## Sn7TiO16 in Immm, #71
r²SCAN results
compliances at 0 K (S11): 2.77 1/TPa
compliances at 0 K (S22): 2.81 1/TPa
compliances at 0 K (S33): 3.06 1/TPa
compliances at 0 K (S12): 0.33 1/TPa
compliances at 0 K (S13): -1.07 1/TPa
compliances at 0 K (S23): -1.08 1/TPa

## AgInSe2 in R-3m
r²SCAN results
compliances at 0 K (S11 + S12): 9.26 1/TPa
compliances at 0 K (S13): -4.81 1/TPa
compliances at 0 K (S33): 16.1 1/TPa

## hexagonal Sb2Te
r2SCAN+rVV10 results
compliances at 0 K (S11 + S12): 13.7 1/TPa
compliances at 0 K (S13): -10.0 1/TPa
compliances at 0 K (S33): 44.9 1/TPa

## Ti4AlN3 in P63/mmc, #194
r²SCAN results
compliances at 0 K (S11 + S12): 2.15 1/TPa
compliances at 0 K (S13): -0.60 1/TPa
compliances at 0 K (S33): 2.96 1/TPa

## MgCu2SiS4 in Pmn21, #31
r²SCAN results
compliances at 0 K (S11): 11.8 1/TPa
compliances at 0 K (S22): 12.3 1/TPa
compliances at 0 K (S33): 8.54 1/TPa
compliances at 0 K (S12): -5.14 1/TPa
compliances at 0 K (S13): -2.55 1/TPa
compliances at 0 K (S23): -2.15 1/TPa

## V2ZnO4 in I41/a, #88
r2SCAN+U results
compliances at 0 K (S11 + S12): 4.22 1/TPa
compliances at 0 K (S13): -2.37 1/TPa
compliances at 0 K (S33): 6.52 1/TPa

## Sc2SrS4 in Pnma, #62
r²SCAN results
compliances at 0 K (S11): 9.71 1/TPa
compliances at 0 K (S22): 8.33 1/TPa
compliances at 0 K (S33): 9.20 1/TPa
compliances at 0 K (S12): -1.61 1/TPa
compliances at 0 K (S13): -2.77 1/TPa
compliances at 0 K (S23): -2.44 1/TPa

## scheelite-type LuVO4 in I41/a
r²SCAN results
compliances at 0 K (S11 + S12): 3.23 1/TPa
compliances at 0 K (S13): -1.48 1/TPa
compliances at 0 K (S33): 5.67 1/TPa

## RhScSr3O6 in R-3c, #167
r²SCAN results
compliances at 0 K (S11 + S12): 3.97 1/TPa
compliances at 0 K (S13): -0.94 1/TPa
compliances at 0 K (S33): 4.14 1/TPa

## SrRuO3 in Pnma
r²SCAN results
compliances at 0 K (S11): 5.29 1/TPa
compliances at 0 K (S22): 4.25 1/TPa
compliances at 0 K (S33): 5.68 1/TPa
compliances at 0 K (S12): -0.81 1/TPa
compliances at 0 K (S13): -2.43 1/TPa
compliances at 0 K (S23): -1.65 1/TPa

## Ni4CaO8 in R-3m, #166
r2SCAN+U results
compliances at 0 K (S11 + S12): 3.07 1/TPa
compliances at 0 K (S13): -0.99 1/TPa
compliances at 0 K (S33): 8.22 1/TPa

## stannite Cu2HgSnSe4 in I-42m
r²SCAN results
compliances at 0 K (S11 + S12): 17.0 1/TPa
compliances at 0 K (S13): -11.4 1/TPa
compliances at 0 K (S33): 28.7 1/TPa

## ordered Hg0.5Cd0.5Te in R3m, #160
r2SCAN+rVV10 results
compliances at 0 K (S11 + S12): 13.7 1/TPa
compliances at 0 K (S13): -5.92 1/TPa
compliances at 0 K (S33): 19.9 1/TPa

## LiNbO3-type ZnSnO3 in R3c
r²SCAN results
compliances at 0 K (S11 + S12): 2.74 1/TPa
compliances at 0 K (S13): -1.27 1/TPa
compliances at 0 K (S33): 4.92 1/TPa

## ZrBaN2 in P4/nmm, #129
r²SCAN results
compliances at 0 K (S11 + S12): 5.02 1/TPa
compliances at 0 K (S13): -2.66 1/TPa
compliances at 0 K (S33): 10.2 1/TPa

## calcite-type ScBO3
r²SCAN results
compliances at 0 K (S11 + S12): 2.77 1/TPa
compliances at 0 K (S13): -1.44 1/TPa
compliances at 0 K (S33): 6.26 1/TPa

## C40 TaSi2
r²SCAN results
compliances at 0 K (S11 + S12): 2.41 1/TPa
compliances at 0 K (S13): -0.47 1/TPa
compliances at 0 K (S33): 2.27 1/TPa

## B33 HfPt in Cmcm
r²SCAN results
compliances at 0 K (S11): 8.12 1/TPa
compliances at 0 K (S22): 4.40 1/TPa
compliances at 0 K (S33): 6.64 1/TPa
compliances at 0 K (S12): -1.07 1/TPa
compliances at 0 K (S13): -4.11 1/TPa
compliances at 0 K (S23): -1.69 1/TPa

## orthorhombic SnTi3
r²SCAN results
compliances at 0 K (S11): 5.78 1/TPa
compliances at 0 K (S22): 7.30 1/TPa
compliances at 0 K (S33): 6.03 1/TPa
compliances at 0 K (S12): -1.71 1/TPa
compliances at 0 K (S13): -1.00 1/TPa
compliances at 0 K (S23): -2.21 1/TPa

## MAX-phase GaTi2N
r²SCAN results
compliances at 0 K (S11 + S12): 3.01 1/TPa
compliances at 0 K (S13): -1.01 1/TPa
compliances at 0 K (S33): 3.99 1/TPa

## SnMg2SiN4 in I-42m, #121
r²SCAN results
compliances at 0 K (S11 + S12): 3.80 1/TPa
compliances at 0 K (S13): -1.81 1/TPa
compliances at 0 K (S33): 5.91 1/TPa

## LaSi3N5 in P212121, #19
r²SCAN results
compliances at 0 K (S11): 3.60 1/TPa
compliances at 0 K (S22): 3.68 1/TPa
compliances at 0 K (S33): 5.90 1/TPa
compliances at 0 K (S12): -0.70 1/TPa
compliances at 0 K (S13): -1.44 1/TPa
compliances at 0 K (S23): -1.54 1/TPa

## NiHfSi in Pnma, #62
r²SCAN results
compliances at 0 K (S11): 3.82 1/TPa
compliances at 0 K (S22): 4.66 1/TPa
compliances at 0 K (S33): 4.09 1/TPa
compliances at 0 K (S12): -1.14 1/TPa
compliances at 0 K (S13): -0.73 1/TPa
compliances at 0 K (S23): -1.64 1/TPa

## Zr7Sr2O16 in R-3, #148
r²SCAN results
compliances at 0 K (S11 + S12): 3.07 1/TPa
compliances at 0 K (S13): -1.18 1/TPa
compliances at 0 K (S33): 4.04 1/TPa

## In2PdSr in Cmcm, #63
r²SCAN results
compliances at 0 K (S11): 18.5 1/TPa
compliances at 0 K (S22): 25.4 1/TPa
compliances at 0 K (S33): 18.2 1/TPa
compliances at 0 K (S12): -8.63 1/TPa
compliances at 0 K (S13): -8.91 1/TPa
compliances at 0 K (S23): -2.94 1/TPa

## tapiolite Ta2FeO6
r2SCAN+U results
compliances at 0 K (S11 + S12): 3.27 1/TPa
compliances at 0 K (S13): -1.39 1/TPa
compliances at 0 K (S33): 4.01 1/TPa

## hexagonal SnMn3
r²SCAN results
compliances at 0 K (S11 + S12): 6.26 1/TPa
compliances at 0 K (S13): -1.44 1/TPa
compliances at 0 K (S33): 6.69 1/TPa

## LiNbO3-type TiMgO3 in R3c, #161
r²SCAN results
compliances at 0 K (S11 + S12): 2.59 1/TPa
compliances at 0 K (S13): -0.87 1/TPa
compliances at 0 K (S33): 4.26 1/TPa

## MgB4 in Pnma, #62
r²SCAN results
compliances at 0 K (S11): 7.48 1/TPa
compliances at 0 K (S22): 2.02 1/TPa
compliances at 0 K (S33): 6.04 1/TPa
compliances at 0 K (S12): 0.13 1/TPa
compliances at 0 K (S13): -4.37 1/TPa
compliances at 0 K (S23): -0.33 1/TPa

## TiPtSi in Pnma
r²SCAN results
compliances at 0 K (S11): 4.53 1/TPa
compliances at 0 K (S22): 4.80 1/TPa
compliances at 0 K (S33): 3.50 1/TPa
compliances at 0 K (S12): -1.75 1/TPa
compliances at 0 K (S13): -0.85 1/TPa
compliances at 0 K (S23): -1.29 1/TPa

## WMoSe4 in P-6m2
r2SCAN+rVV10 results
compliances at 0 K (S11 + S12): 4.36 1/TPa
compliances at 0 K (S13): -1.37 1/TPa
compliances at 0 K (S33): 24.5 1/TPa

## ordered ZnSe0.8S0.2 in R3m, #160
r²SCAN results
compliances at 0 K (S11 + S12): 7.28 1/TPa
compliances at 0 K (S13): -2.24 1/TPa
compliances at 0 K (S33): 9.45 1/TPa